When TaSi2 thermal ALD with alternating TaBr5 and Si2H6 pulses, TaBr5 first, on Si-terminated TaSi2(10-12) (doses: 10 Pa for 2 s then 100 Pa for 10 s, with 5 s purges) is calculated with a mean-field microkinetic model on RPBE//rev-vdW-DF2 (worse than guessing on published processes) (remark: this model missed its lab check; some by-products' volatility is assumed; saturation is unsure, as dense layers rebuild the surface; no growth of TaSi2; that may be false, as this functional puts deposition too far uphill), the net Si GPC at 100 °C is 0.00 atoms/nm², the net Ta GPC at 100 °C is 0.00 atoms/nm², the net Si GPC at 200 °C is 0.00 atoms/nm², the net Ta GPC at 200 °C is 0.00 atoms/nm², the net Si GPC at 300 °C is 0.082 atoms/nm² and the net Ta GPC at 300 °C is 0.041 atoms/nm².
When a neutral Ca atom interacting with a neutral Au atom in vacuum (lowest-energy state found, with respect to the isolated atoms) is calculated with scalar-relativistic r²SCAN (remark: not checked against measurements), the interatomic potential at 2.2 Å is -2.155 eV.